Simulation summary

Fe2GaN3 [Imm2], (010) surface, 18.9 Å film by PBE (remark: doubtful) => surface energy 1.4 J/m2
ordered WSe1.5Te0.5 [P21/m] by LDA => calculated band gap 0.6 eV
Li6VCl8 [Fm-3m], neutral Cl vacancy (6-fold site), 30-atom cell by r²SCAN => calculated widest gap near the Fermi level 2.862 eV, calculated gap between filled and empty levels 0.552 eV
ordered Cd0.75Hg0.25Te0.25S0.75 [Cm] by HSE06 => calculated band gap 1.0 eV
BiSb3Se3Te3 [Cm], substitutional P on the Te site (P(Te)) (site 3 of 3), site fraction 1/9 by r²SCAN+D3(BJ) (remark: doubtful: the moment doesn't fit the electron count, so bands are partly filled on this k-mesh) => net spin moment of the cell 0.752 μB, largest spin moment on one atom 0.056 μB
3R-molybdenum ditelluride, 2D sheet, thickness of 2 layers by HSE06@PBE => calculated band gap 1.5 eV; vs experiment: MoTe2 (P63/mmc): optical gap 1.1 eV (monolayer, direct)
ordered Hg0.4Zn0.6S0.8Se0.2 [R3m], (11-20)-oriented surface, d_slab = 7.9 Å by PBEsol => electron affinity 4.4 eV
ordered Sn0.5Si0.25Ge0.25O2 [Immm] by MACE-MPA-0 (machine-learned potential) => transverse speed of sound in a polycrystal 4.321 km/s, elastic Debye temperature 650.3 K
Hf2ZrSTeSe4 [Cm] by rev-vdW-DF2 => density of states within about 0.4 eV of the Fermi level 0.171 states/eV per atom, energy of mixing from Hf2ZrSSe5 and Hf2ZrSTe5 in the Cm structure 1.159 meV/atom
FeB-type titanium monosilicide [Pnma], neutral Ti vacancy (V(Ti)), cell size N_atoms = 32 by PBE => mean outward shift of the defect site's first shell of neighbours -0.090 Å, largest shift of a host atom 0.127 Å
GeTiO3 [R-3] by HSEsol => calculated band gap 1.9 eV
CdSiN2 [R3m], O substituting for N (4-fold site), 1 in 14 by MACE-MPA-0 (machine-learned potential) => substitution energy -4.0 eV